DFT results

Ge3N8Si3 in Imm2, neutral vacant N site (VN) (site 3 of 4), 28-atom cell, from the pure elements by PET-OMat-S (machine-learned potential) -> ΔEf 2.21 eV
WC-type NbN in P-6m2, neutral N vacancy, 36-atom cell, Nb-rich by DFT (PBEsol) -> ΔEf 2.04 eV
In2GaP2As in P3m1, neutral In vacancy (next to 3 As and 1 P), 24-atom cell, from the pure elements by PET-OMAD-S (machine-learned potential) -> ΔEf 3.08 eV
HgZn3S4 in P-4m2, neutral Hg vacancy, under +1.2% of biaxial strain in the (001) plane (on the ordered crystal's own axes), 32-atom cell, from the pure elements by PBEsol+D3(BJ) (remark: doubtful: it includes the strain energy of another functional's geometry) -> ΔEf 2.97 eV